DFT results

Q: What does MACE-MPA-0 (machine-learned potential) give for L21 MnPd2In ((001) biaxial strain, ε = -0.75%)?
A: The strain energy per atom is -0.126 meV per atom and the avg. in-plane stress (+ = tension) is 0.168 GPa.

Task: estimate the WC result for KSrIrH6 in F-43m.
Answer: calculated band gap Eg 3.14 eV

Q: What does r2SCAN give for In2GaAl2N5 in I-4m2?
A: The me* is 0.17 m0.

Q: What does PBEsol give for HgScAu2Si2 in P-6m2?
A: The bulk modulus K is 109 GPa.